Q: What does r²SCAN give for cerium tantalum nitride (Pnma)?
A: The formation enthalpy is -1.54 eV atom⁻¹.